freestanding ZrO$_{2}$ membrane with ($\bar{1}$11) faces and 6 cation layers, derived from the monoclinic P21/c polymorph, bare, doped with 2 Lu for Zr and 1 O vacancy per 44 Å² cell, dopants in the outermost cation layer by one-shot HSE06 on r²SCAN+rVV10 orbitals and geometries (remark: not checked against measurements) -> Lu solution energy with bixbyite Lu$_{2}$O$_{3}$ as source and monoclinic ZrO$_{2}$ as sink -0.091 eV per Lu